Simulation summary

At the Stillinger-Weber (force field) level, ordered Hg0.5Zn0.5Te in R3m (biaxially strained by +2.4% in the (0001) plane) shows a total energy per atom referenced to zero strain of 9.327 meV atom⁻¹ and an average in-plane stress (tensile positive) of 1.982 GPa.
According to GGA-PBEsol, Y2GeSiO7 in Cm (+2% biaxial strain in the (001) plane) has a total energy per atom referenced to zero strain of 5.842 meV atom⁻¹ and an average in-plane stress (tensile positive) of 3.562 GPa.
According to r²SCAN, ScAlBN3 in P3m1 (remark: doubtful) has an electron effective mass m* of 2.21 m₀.
At the GGA-PBE level, Mn3Co6In2Sb (manganese cobalt indium antimonide) in P-3m1 shows a V/N of 13.4 Å³ per atom.
According to AM05, Mn5Co3N2 (manganese cobalt nitride) in Pmm2 ([010], [100] shear strain component = +3.6%) (remark: doubtful) has a computed bandgap of 0.00 eV.
According to PBEsol+D3(BJ), Cd3SeTe2 in P3m1 (P = 1.5 GPa) has a V/N of 29.9 Å³ per atom.
According to PET-OMat-S+D3(BJ) (machine-learned potential), In3PAsSb in Cm has a heat of formation of -0.11 eV atom⁻¹.
At the GGA-PBEsol level, TiHf2C2N in P3m1 shows a DOS within ~0.2 eV of E_F of 0.210 states/eV per atom, an orientationally averaged unscreened plasma frequency of 4.988 eV, a Drude plasma frequency for light polarized in the basal plane of 5.330 eV, an ω_p ∥ c of 4.222 eV, a ρ_0λ averaged over transport directions of 14.32 10⁻¹⁶ Ω m² and an in-plane ρ_0 × λ (⊥ c) of 12.51 10⁻¹⁶ Ω m².
According to r²SCAN, ZrAl3-type Pd3In in I4/mmm has a V/N of 16.0 Å³ per atom.
At the HSE level, 2H-LiNbS2 (uniaxially strained by -3.6% along [11-20], zero transverse strain) shows a computed E_g^dir of 2.212 eV.
According to GGA-PBEsol, Hg2ZnS2Se in Imm2 (on the lattice of Cd2ZnS2Se) has an average nearest-neighbor distance of 2.403 Å and an average distance from the Hg site to its 4 nearest neighbors of 2.559 Å.
According to GGA-PBE, SrCa2F6 (strontium calcium fluoride) in I4/mmm (biaxially strained by -1% in the (001) plane) has an electron effective mass m* of 0.57 m₀.